Computed values

crystal & symmetry & case & theory & remark & net magnetic moment of the simulation cell (spin only) [Bohr magnetons] & largest atomic spin magnetic moment [Bohr magnetons] \\
\hline
wakefieldite (yttrium vanadate) & - & neutral H at an interstitial site (H(i)), 36-atom cell & PBEsol+U & - & 1 & 0.932 \\
Ge3Si3N8 & P-6 & S substituting for N (next to 2 Ge and 1 Si), 1 in 16 & r2SCAN & - & 1 & 0.237 \\
In2GaAlSb4 & P1, triclinic & neutral vacant Al site (Va(Al)), 32-atom cell & r²SCAN+D3(BJ)-ATM & doubtful: the moment doesn't fit the electron count, so bands are partly filled on this k-mesh & 0.776 & 0.149 \\
ilmenite nickel titanium oxide & - & Al replacing Ni (Al(Ni)), 1 in 8 & PBE & - & 13 & 1.456 \\
CaFe2Si4O12 & C2, monoclinic & F replacing O (F(O)) (site 5 of 6), 1 in 24 & WC & not the ground state & 19 & 4.023 \\
TaNbCo4 & F-43m, cubic & neutral antisite Nb on the Co sublattice (Nb(Co)), 24-atom cell & PBEsol & doubtful & 0.003 & 0.001 \\
BaC2N2S2 & C2/c, monoclinic & neutral vacant N site (Va(N)), 28-atom cell & rSCAN & - & 1 & 0.340 \\
FePb2TaO6 & Fm-3m & Ca substituting for Fe, 1 in 4 & WC & - & 14 & 3.757 \\